Crystal	Space group	System	Functional	Remark	Lowest stable charge [e]
HfO2	Pca21	Sc on Hf's site next to Y on Hf's site	DFT-HSE06	shallow levels aren't counted	-2
alpha-Al2O3	R-3c, rhombohedral	substitutional silicon impurity at the aluminum site (Si_Al)	DFT-HSE06	some electrons of Si_Al(-3) may be the host's own; shallow levels aren't counted	-3